- amorphous HfO2 with 6.7 OH per nm², reaction [C3H4F3S]* + Hf(NMe2)4 → NMe2* + [C3H4F3S]Hf(NMe2)3 (Hf(NMe2)4 = tetrakis(dimethylamido)hafnium) at a full inhibitor layer of CF3C2H4SH (bound by CF3C2H4SH + OH* → C3H4SF3* + H2O; 3.3 per nm²), 1.19 nm² cell, gas at 10 Pa: transition-state theory on HSE06-D3(BJ)//r²SCAN+rVV10 (remark: not checked against measurements; from a constrained structure, not a true saddle; one patch of a glass that a learned potential made; with estimated vibrations) log10 of the rate constant of the reaction from the adsorbed state in s⁻¹ (250 °C) -11.7